Computed values

Q: What does optB88-vdW//PBE0-D3(BJ) give for the gas-phase reaction Pt(CH3)2(CO)2 → Pt(CO)2 + C2H6 (remark: the same calculation in ωB97M-V missed its lab check on main-group barriers)?
A: The activation enthalpy at 298 K (one step) is 172.5 kJ/mol.

Task: estimate the PW6B95-D3(BJ)//ωB97X-D3(BJ) result for the gas-phase reaction Al(CH3)3 + Si(NH2)4 → Al(NHSi(NH2)3)(CH3)2 + CH4 (second reactant: a molecular model of an amino group; surface modeled: silicon nitride) (remark: not checked against measurements).
Answer: activation enthalpy at 298 K (from separated reactants, singlet path) 10.9 kJ/mol